First-principles data

wurtzite aluminum nitride in No. 186, Au at the Al position, charge +2, spin 1, about C3v symmetry, nucleus: N with 3 Al at 1.89 to 1.92 Å and 1 Au at 2.09 Å, with the most spin, mean of 3 alike; r2SCAN on HSE06 geometries; ¹⁴N NQCC: 4.76 MHz; net unpaired spin inside the atomic Voronoi polyhedron: 0.388 electrons